AgAl3As2Se2 in P-4m2
functional: DD-r2SCANH with spin-orbit coupling
lowest direct band-to-band transition energy minus band gap in DD-r2SCANH: 0.00 eV

ordered Mg0.5Zn0.5Se in Pmn21
functional: DD-r2SCANH with spin-orbit coupling
lowest direct band-to-band transition energy minus band gap in DD-r2SCANH: 0.00 eV

ilmenite-type zinc metastannate
functional: DD-r2SCANH with spin-orbit coupling
lowest direct band-to-band transition energy minus band gap in DD-r2SCANH: 0.07 eV

Th2S3-type titanium(III) oxide
functional: DD-r2SCANH
lowest direct band-to-band transition energy minus band gap in DD-r2SCANH: 0.10 eV

TiV2O7 in Pa-3
functional: DD-r2SCANH
lowest direct band-to-band transition energy minus band gap in DD-r2SCANH: 0.02 eV

GaLaSe2 in R-3m
functional: DD-r2SCANH with spin-orbit coupling
lowest direct band-to-band transition energy minus band gap in DD-r2SCANH: 0.76 eV

delafossite CuGaO2 in R-3m
functional: DD-r2SCANH with spin-orbit coupling
lowest direct band-to-band transition energy minus band gap in DD-r2SCANH: 1.31 eV

AsO2Tl in Cc
functional: DD-r2SCANH with spin-orbit coupling
lowest direct band-to-band transition energy minus band gap in DD-r2SCANH: 0.26 eV

Ba4O6Zr in R-3c
functional: DD-r2SCANH with spin-orbit coupling
lowest direct band-to-band transition energy minus band gap in DD-r2SCANH: 0.00 eV

ordered Cd0.5Zn0.5Te0.25Se0.75 in C2
functional: DD-r2SCANH with spin-orbit coupling
lowest direct band-to-band transition energy minus band gap in DD-r2SCANH: 0.00 eV

α-zinc molybdate
functional: DD-r2SCANH with spin-orbit coupling
lowest direct band-to-band transition energy minus band gap in DD-r2SCANH: 0.07 eV

BCaO4Y in Pnma
functional: DD-r2SCANH with spin-orbit coupling
lowest direct band-to-band transition energy minus band gap in DD-r2SCANH: 0.00 eV